{"formula": "RbErS2", "sg": "R-3m", "xc": "HSE", "net magnetic moment [μB per atom]": 0.8}